Computed values

- missing O atom with H added, near the boundary of amorphous Al2O3 on amorphous In3GaZn2O8, in the amorphous In3GaZn2O8, 1.3 Å away from interface 1: r2SCAN (remark: one site in one model; shallow levels aren't counted; the passivant doesn't stay bonded at the defect; includes a wider rearrangement of the stack) most stable charge state over the full EF range of the a-In3GaZn2O8 bandgap 3 e
- regular O atom (as a self-trapping site) near the interface of amorphous HfO2 on amorphous In3GaZn2O8, distance to interface 2 = 5.3 Å, in a-HfO2, Hf coordination number 2: TASK (remark: one site in one model; shallow levels aren't counted) most stable charge state over the full EF range of the a-In3GaZn2O8 bandgap 0.00 e